First-principles data

Crystal; Symmetry; Method; Bulk-to-shear modulus ratio; Longitudinal wave velocity [km/s]; v_t [km/s]; Average speed of sound [km/s]; θ_Debye [K]; κ_min [W/m·K]
orthorhombic Cs2Te3; Cmc21, orthorhombic; r2SCAN+rVV10; 1.72; 2.24; 1.29; 1.43; 120; 0.21